{"compound": "gas-phase reaction PMe3 + H2O → PMe2(OH) + CH4", "method": "CCSD(T)//PBE0-D3(BJ)", "remark": "not checked against measurements; the barrier from the reactants' complex may be much higher", "HTS − ΣH(separated reactants) at 298 K, one step [kJ mol⁻¹]": 303.0}
{"compound": "gas-phase reaction Pt(MeCp)(CH3)3 → Pt(MeCp)(CH3) + C2H6", "method": "optB88-vdW//PBE0-D3(BJ)", "remark": "the same calculation in ωB97M-V missed its lab check on main-group barriers", "activation enthalpy of an individual reaction step at 298 K [kJ mol⁻¹]": 184.3}
{"compound": "ligand-exchange pathway from CrO2Cl2 + Si2H6 to CrH(O)2Cl + SiH3SiH2Cl in the gas phase", "method": "r²SCAN-D4//ωB97X-D3(BJ)", "remark": "not checked against measurements", "ΔH‡ (298 K, singlet path, vs. separated reactants) [kJ mol⁻¹]": 99.8}
{"compound": "gas-phase protolysis Ir(acac)(CO)2 + HN(CH3)2 → Ir(N(CH3)2)(CO)2 + Hacac", "system": "Hacac: acetylacetone (enol), acac: acetylacetonate", "method": "PBE0-D3(BJ)//ωB97X-D3(BJ)", "remark": "the same calculation in ωB97M-V missed its lab check on activation energies; the saddle lies below the separated products; a lower saddle may exist", "ΔH‡ (298 K, singlet path, vs. separated reactants) [kJ mol⁻¹]": 85.5}
{"compound": "gas-phase reaction Zn(C2H5)(dmap) → ZnH(C2H5) + CH3N(CH3)CH2C(CH3)O", "system": "dmap: 1-dimethylamino-2-propoxide", "method": "r²SCAN-D4//PBE0-D3(BJ)", "remark": "the same calculation in ωB97M-V missed its lab check on main-group barriers; the saddle lies below the separated products", "activation enthalpy of an individual reaction step at 298 K [kJ mol⁻¹]": 129.2}
{"compound": "the gas-phase reaction Al(dmap)Cl2 → AlHCl2 + CH3N(CH3)CH2C(CH3)O", "system": "dmap: 1-dimethylamino-2-propoxide", "method": "optB88-vdW//PBE0-D3(BJ)", "remark": "the same calculation in ωB97M-V missed its lab check on main-group barriers; the saddle lies below the separated products", "activation enthalpy of an individual reaction step at 298 K [kJ mol⁻¹]": 223.2}
{"compound": "homogeneous gas-phase protolytic reaction between MoCl5 and HI producing MoCl4I and HCl", "method": "PBE0-D3(BJ)//ωB97X-D3(BJ)", "remark": "the same calculation in ωB97M-V missed its lab check on activation energies", "activation enthalpy at 298 K relative to the separated reactants on the doublet surface [kJ mol⁻¹]": 8.1}
{"compound": "gas-phase reaction AlH(CH3)2 → Al(CH2)(CH3) + H2", "method": "ωB97M-V//PBE0-D3(BJ)", "remark": "this method missed its lab check on main-group barriers", "activation enthalpy of an individual reaction step at 298 K [kJ mol⁻¹]": 294.7}